Q: What does ωB97M-V//ωB97X-D3(BJ) give for the gas-phase dissociative ionization e⁻ + GeCl2(SMe2) → GeCl2 + Me2S⁺ + 2 e⁻ (remark: not checked against measurements)?
A: The thermochemical onset at 0 K is 9.35 eV.

Q: What does r2SCAN-D4//ωB97X-D3(BJ) give for the gas-phase dissociative electron attachment e⁻ + BH2Me → BH2 + CH3⁻ (remark: not checked against measurements)?
A: The thermochemical onset at 0 K is 4.34 eV.

Q: What does r2SCAN-D4//ωB97X-D3(BJ) give for the reaction BCl2(AsH3)(g) + e⁻ → BCl(AsH3)⁻(g, rearranged) + Cl(g) (remark: not checked against measurements)?
A: The thermochemical onset at 0 K is 0.80 eV.

Q: What does B2GP-PLYP-D3(BJ)//ωB97X-D3(BJ) give for the gas-phase dissociative ionization e⁻ + Ir(dmae)2 → Ir(dmae)⁺ + dmae + 2 e⁻ (dmae: 2-dimethylaminoethoxo) (remark: not checked against measurements)?
A: The thermochemical onset at 0 K is 12.05 eV.

Task: estimate the CCSD(T)//ωB97X-D3(BJ) result for the gas-phase ion-pair formation e⁻ + InMe(CF3) → InMe⁺ + CF3⁻ + e⁻ (remark: not checked against measurements).
Answer: thermochemical onset at 0 K 6.80 eV

Task: estimate the PBE0-D3(BJ)//ωB97X-D3(BJ) result for the gas-phase dissociative electron attachment e⁻ + GeH2(NHMe2) → GeH2⁻ + HNMe2 (remark: not checked against measurements).
Answer: thermochemical onset at 0 K 0.09 eV

Q: What does PBE0-D3(BJ)//ωB97X-D3(BJ) give for the gas-phase dissociative ionization e⁻ + InMe(SMe) → In(SMe) + CH3⁺ + 2 e⁻ (remark: not checked against measurements)?
A: The thermochemical onset at 0 K is 10.90 eV.

Q: What does r2SCAN-D4//ωB97X-D3(BJ) give for the gas-phase DEA reaction WH2Cl3 + e⁻ → WHCl3 + H⁻ (remark: not checked against measurements; a structure keeps a stray imaginary mode)?
A: The thermochemical onset at 0 K is 1.54 eV.